First-principles data

[r2SCAN+rVV10] Ac2MgN2Br2 (I4/mmm): mean electron effective mass = 0.50 electron masses
[DFT (r2SCAN)] K2IrCl4F2 (#12): net magnetic moment = 0.11 μB per atom
[r2SCAN+rVV10] Ba2BiSb2 (#71): permittivity at 633 nm (ε1) = 2.5, permittivity at 633 nm (ε2) = 12
[r2SCAN+rVV10 shifted to the HSE06 gap] C8H8CdN4S2 (C2/c): refractive index at long wavelengths = 1.87, electronic permittivity = 3.48, refractive index at 589 nm = 1.92, birefringence at long wavelengths = 0.446, birefringence at 589 nm = 0.500, Abbe number = 22